H interstitial defect in the vicinity of the orthorhombic HfO2(100)/a-SiO2 interface (0.7 Å into the amorphous SiO2 from interface 1, bonded to 1 O at charge +1, bonded to 1 Si at charge -1) was studied in hybrid DFT (HSE06) (remark: one site in one model; one charge is only metastable; this method missed its lab check), where its transition level above valence band of orthorhombic HfO2 (+1/0) equals 7.24 eV, its transition level below conduction band of orthorhombic HfO2 (+1/0) equals -1.21 eV, its transition level above valence band of amorphous SiO2 (+1/0) equals 7.79 eV and its transition level below conduction band of amorphous SiO2 (+1/0) equals -0.32 eV.